DFT results

| Compound | System | Functional | Remark | Homogeneous-switching coercive field from the path's steepest slope, forward [MV/cm] | Homogeneous-switching coercive field from the path's steepest slope, backward [MV/cm] |
|---|---|---|---|---|---|
| wurtzite AlN alloyed with Gd at 8.33% of the cation sites | (0001)-oriented film at -2% epitaxial strain, biaxial, one Al44Gd4N48 special quasirandom structure, uniform switching through the hexagonal layered (h-BN-type) phase | DFT-PBEsol | the same calculation in r2SCAN+rVV10 missed its lab check; real films switch at far lower fields | 42.7 | 42.6 |
| wurtzite GaN with Yb on 4.17% of the cation sites | stress-free, one quasi-random Ga46Yb2N48 cell, uniform polarization reversal through the layered hexagonal structure | DFT-PBEsol | the same calculation in r2SCAN+rVV10 missed its lab check; real films switch at far lower fields | 37.5 | 37.5 |
| polar orthorhombic (space group No. 29) HfO2 with Sn on 6.25% of cation sites and uncompensated V_O on 1.56% of the O sublattice | no applied stress, one quasirandom Hf30Sn2O63 supercell, single-domain homogeneous reversal, Pbcm-mediated, O crossing from one side of the cation planes to the other | DFT (r2SCAN) | the same calculation in r2SCAN+rVV10 missed its lab check; real films switch at far lower fields | 16.5 | 17.7 |
| polar orthorhombic (Pca21) HfO2 with Lu on 12.5% of the cation sites and compensating vacancies on 3.12% of the O sites | stress-free, one quasi-random Hf28Lu4O62 cell, uniform polarization reversal through the tetragonal structure | r2SCAN+rVV10 | this method missed its lab check; the tetragonal structure is distorted; real films switch at far lower fields | 14.0 | 7.7 |
| wurtzite Al0.75Sc0.25N alloyed with B at 8.33% of the cation sites | (0001)-oriented film at -2% epitaxial strain, biaxial, one Al32Sc12B4N48 special quasirandom structure, uniform switching through the hexagonal layered (h-BN-type) phase | DFT (r2SCAN) | the same calculation in r2SCAN+rVV10 missed its lab check; real films switch at far lower fields | 29.1 | 26.4 |
| polar orthorhombic (space group No. 29) Hf0.5Zr0.5O2 co-substituted with Al (6.25% of cation sites) and Ce (3.12% of cation sites) plus compensating O-site vacancies (1.56% of O sites) | σ = 0, one Zr15Hf14Al2CeO63 SQS supercell, coherent polarization reversal with polar/spacer layer exchange | DFT-PBEsol | the same calculation in r2SCAN+rVV10 missed its lab check; real films switch at far lower fields | 9.7 | 8.9 |
| cerium-doped Pca2_1 HfO2 (12.5% of cation sites) with the dopants filling neighbouring cation planes perpendicular to the polar c axis successively | Hf28Ce4O64 cell at zero stress, coherent polarization reversal in which polar layers become spacers and vice versa | DFT (r2SCAN) | the same calculation in r2SCAN+rVV10 missed its lab check; another path to the same state is lower; real films switch at far lower fields | 11.0 | 11.0 |
| polar o-HfO2 with 3.12% of the cations replaced by Ba and 1.56% of the O sites left vacant as compensation | Hf31BaO63 SQS (one configuration), (111) film strained biaxially by +2%, collective polarization reversal, anions crossing the cation planes, Pbcm-mediated | DFT (LDA) | the same calculation in r2SCAN+rVV10 missed its lab check; real films switch at far lower fields | 20.2 | 18.5 |
| polar o-Hf0.5Zr0.5O2 with 6.25% of the cations replaced by Y and 1.56% of the O sites left vacant as compensation | Hf15Zr15Y2O63 SQS (one configuration), (001) film strained biaxially by +1%, collective polarization reversal, anions crossing the cation planes, Pbcm-mediated | DFT (LDA) | the same calculation in r2SCAN+rVV10 missed its lab check; real films switch at far lower fields | 17.3 | 16.5 |
| (Mg, Ti)-codoped w-Al0.67Sc0.33N with Mg on 8.33% and Ti on 8.33% of cation sites | zero stress, single Al24Sc16Ti4Mg4N48 SQS, homogeneous polarization switching via the nonpolar h-BN-like phase | DFT (r2SCAN) | the same calculation in r2SCAN+rVV10 missed its lab check; real films switch at far lower fields | 6.0 | 5.3 |
| polar orthorhombic (Pca21) HfO2 with 6.25% Si on the cation sites, the dopants filling adjacent cation planes in turn, normal to the b axis | Hf30Si2O64 simulation cell under stress-free conditions, homogeneous 180° switching through the Pbcm structure with oxygen crossing the metal-atom planes | r2SCAN+rVV10 | this method missed its lab check; real films switch at far lower fields | 31.3 | 19.3 |
| polar orthorhombic (Pca21) ZrO2 with Y on 6.25% of the cation sites and F on 3.12% of the anion sites | σ = 0, one Zr30Y2O62F2 SQS supercell, coherent polarization reversal with polar/spacer layer exchange | DFT (LDA) | the same calculation in r2SCAN+rVV10 missed its lab check; real films switch at far lower fields | 10.0 | 6.2 |